| formula | system | functional | remark | result |
|---|---|---|---|---|
| amorphous Ga2O3 | Ga atom (bonded to 5 O; 2.39 Å from the defect) at an O vacancy (charge +2; the missing O was bonded to 3 Ga; nearest metals Ga at 2.1 Å, Ga at 2.4 Å, Ga at 3.0 Å, Ga at 3.2 Å and Ga at 3.5 Å) | LAK on r²SCAN geometries | such values missed their lab check; a learned potential made the glass; the structure isn't a minimum in HSE06; includes a lasting rearrangement of the glass | ⁷¹Ga quadrupole coupling constant (C_Q) 20.7 MHz |
| amorphous Ga-Zn-O with Ga:Zn = 5:1 | Ga atom (bonded to 5 O at 1.86 to 1.97 Å), defect-free, melt-quenched sample 2 | r2SCAN meta-GGA | such values missed their lab check; a learned potential made the glass | ⁷¹Ga quadrupole coupling constant (C_Q) -11.2 MHz; η (EFG) 0.39 |
| reduced-density amorphous InGaZnO4 (ρ = 4.75 g cm⁻³) | Ga atom (bonded to 4 O; 3.39 Å from the defect) at an O vacancy holding two H (charge 0; as two H on metals; the missing O was bonded to 1 Ga and 2 Zn; nearest metals Ga at 1.8 Å, Zn at 2.0 Å, Zn at 2.8 Å, In at 2.9 Å and Ga at 3.7 Å) | r2SCAN meta-GGA | such values missed their lab check; a learned potential made the glass | ⁷¹Ga quadrupole coupling constant (C_Q) 22.1 MHz; η (EFG) 0.80 |
| amorphous In-Ga-Zn oxide (In:Ga:Zn = 2:3:1) | Ga atom (bonded to 4 O; 3.25 Å from the defect) at interstitial H (charge -1; as H on metal; nearest metals Ga at 1.8 Å, In at 2.0 Å, Ga at 2.8 Å, Ga at 3.0 Å and Ga at 3.2 Å) | HSE06 on r²SCAN geometries | such values missed their lab check; a learned potential made the glass; usually not the lowest form at this charge | ⁷¹Ga quadrupole coupling constant (C_Q) -12.2 MHz |